Calculated properties

CH3CO adsorbed on Co/Si-terminated CoSi2(110) was studied in rev-vdW-DF2, where its shortest C–Si bond length between adsorbate and surface equals 1.86 Å, its shortest O–Si bond length between adsorbate and surface equals 1.78 Å, its adsorbate C–H bond length equals 1.10 Å, its adsorbate C–C bond length equals 1.49 Å and its adsorbate C–O bond length equals 1.31 Å.
CH2OH(ads) on NiSi(111) with Ni/Si termination was studied in rev-vdW-DF2, where its shortest C–Si bond length between adsorbate and surface equals 1.94 Å, its shortest O–Si bond length between adsorbate and surface equals 2.12 Å, its adsorbate C–H bond length equals 1.10 Å, its adsorbate C–O bond length equals 1.48 Å and its adsorbate O–H bond length equals 0.99 Å.
Within rev-vdW-DF2, C2H4 adsorbed on bare C54-TiSi2(001) (coverage 0.64 per nm², intact) (remark: the thin slab distorts; the surface is metastable, as it has a lower form) is found to have a shortest bond from adsorbate C to surface Si of 1.97 Å.
Within rev-vdW-DF2, CHNH adsorbed on Si-terminated tetragonal MoSi2(112) is found to have a shortest C–Si bond length between adsorbate and surface of 1.92 Å, a shortest C–Mo bond length between adsorbate and surface of 2.32 Å, a shortest N–Si bond length between adsorbate and surface of 1.74 Å, an adsorbate C–H bond length of 1.10 Å, an adsorbate C–N bond length of 1.42 Å and an adsorbate N–H bond length of 1.02 Å.
Within rev-vdW-DF2, CH3NCHC(ads) on CoSi(100) with Co/Si termination is found to have a shortest C–Si bond length between adsorbate and surface of 1.83 Å, a shortest C–Co bond length between adsorbate and surface of 2.18 Å, a shortest N–Co bond length between adsorbate and surface of 1.94 Å, an adsorbate C–C bond length of 1.45 Å, an adsorbate C–H bond length of 1.10 Å and a d_max(C-N) within the adsorbate of 1.46 Å.
CHCHCHCHCC adsorbed on Si-terminated tetragonal WSi2(112) was studied in rev-vdW-DF2 (remark: the surface itself rearranges), where its shortest C–Si bond length between adsorbate and surface equals 1.84 Å, its shortest C–W bond length between adsorbate and surface equals 2.26 Å and its r_max(C–C), adsorbate-internal bonds equals 1.45 Å.
CH3N(CH3)CH2CHN(CH2)CH3 on Si-terminated NiSi2(111) was studied in rev-vdW-DF2, where its shortest C–Si bond length between adsorbate and surface equals 1.96 Å, its adsorbate C–N bond length equals 1.46 Å and its adsorbate C–C bond length equals 1.53 Å.
CH3CHCH2 on Si-terminated TaSi2(10-12) was studied in rev-vdW-DF2, where its shortest C–Si bond length between adsorbate and surface equals 1.95 Å, its shortest H–Ta bond length between adsorbate and surface equals 2.20 Å, its d_max(C-H) within the adsorbate equals 1.15 Å and its r_max(C–C), adsorbate-internal bonds equals 1.54 Å.
Within rev-vdW-DF2, cyclo[CH(SiCl3)CHCHCHCH] on Si-terminated PtSi(011) (axes b < a < c) is found to have a shortest C–Si bond length between adsorbate and surface of 1.95 Å, an adsorbate Cl–Si bond length of 2.05 Å, an adsorbate Si–C bond length of 1.87 Å and a r_max(C–C), adsorbate-internal bonds of 1.56 Å.
CHCHCCH adsorbate on IrSi(011) with Si termination, indexed with axes b < a < c was studied in rev-vdW-DF2, where its shortest C–Si bond length between adsorbate and surface equals 1.86 Å, its shortest C–Ir bond length between adsorbate and surface equals 2.08 Å, its d_max(C-H) within the adsorbate equals 1.10 Å and its r_max(C–C), adsorbate-internal bonds equals 1.46 Å.